Simulation summary

Compound; Symmetry; Case; Method; Lowest optical phonon at the zone centre (negative if imaginary) [cm⁻¹]
I₆SnSr₂; C2/m, No. 12; +1.5% biaxial strain in the (001) plane; rVV10; 17.07